We ran r2SCAN on MgMnCd₂ (Fm3̄m, cubic) and found that its maximum on-site magnetic moment is 4.16 Bohr magnetons, its net magnetization is 0.61 T, its unsigned degree of spin polarisation at EF is 25 % and its lowest energy among non-FM spin configurations, referenced to FM is 64.6 meV per magnetic atom. When Mn₃Os (Immm, orthorhombic) is calculated with r2SCAN, the maximum on-site magnetic moment is 3.59 Bohr magnetons, the net magnetization is 0.00 T, the unsigned degree of spin polarisation at EF is 0.0 % and the lowest energy among non-FM spin configurations, referenced to FM is -322 meV per magnetic atom.